NaLiPaSe3 (space group P2_1/m) / r²SCAN+rVV10 / formation energy from the elements -1.53 eV/atom
Cu2PS3 (space group Imm2) / r2SCAN / formation energy from the elements -0.28 eV/atom
Ba6Bi2P (space group P2_1/c) / r²SCAN+rVV10 / formation energy from the elements -1.00 eV/atom
YSc2Pd4Ga (space group R-3m) / r2SCAN / formation energy from the elements -0.85 eV/atom